Computed values

At the r²SCAN level, orthorhombic In₂TeSe [Ima2] (remark: doubtful: the cell and its end members may not have kept one structure) shows an InTe–InSe mixing energy (I4/mcm endmembers as reference) of 10.30 meV atom⁻¹.